formula; space group; case; theory; result
Ti2GeSSe5; P3m1; -; rVV10; lowest ω_opt(Γ) (< 0 if imaginary) 22.99 1/cm
Ag2RhBa; R3m, rhombohedral; -; PET-MAD-S 1.6 (machine-learned potential); lowest ω_opt(Γ) (< 0 if imaginary) 52.01 1/cm
ZnMg3O4; C2/m, monoclinic; at 4.5 GPa; DFT-PBEsol; "lowest ω_opt(Γ) (< 0 if imaginary) 161.5 1/cm; lattice thermal conductivity (κ_xx + κ_yy + κ_zz)/3 at room temperature 16.80 W/mK; isotropic average of the lattice thermal conductivity tensor at room temperature in the absence of isotopic disorder 17.61 W/mK"
Sn2CuBeAs4; I-42m, tetragonal; -; MACE-MPA-0 (machine-learned potential); lowest ω_opt(Γ) (< 0 if imaginary) 72.37 1/cm
GaNa4Br5; I4/m, tetragonal; -; DFT-PBEsol; "lowest ω_opt(Γ) (< 0 if imaginary) 36.51 1/cm; direction-averaged optical dielectric constant 3.676; directionally averaged long-wavelength refractive index 1.917; n_e − n_o 0.137"
Ba5Sb2OSe; P4/mmm, tetragonal; -; MACE-MPA-0 (machine-learned potential); lowest ω_opt(Γ) (< 0 if imaginary) -37.98 1/cm
Zn3HgMg2Te6; P3m1, trigonal; -; DFT-PBEsol; lowest ω_opt(Γ) (< 0 if imaginary) 17.93 1/cm
caesium tellurate; I-42m, tetragonal; -; DFT (LDA); "lowest ω_opt(Γ) (< 0 if imaginary) 26.10 1/cm; direction-averaged optical dielectric constant 2.288; directionally averaged long-wavelength refractive index 1.512; n_e − n_o -0.016"